formula & space group & theory & V/N [A^3/atom] \\
\hline
In4AsPSb2 & I-4 & r2SCAN & 30.9 \\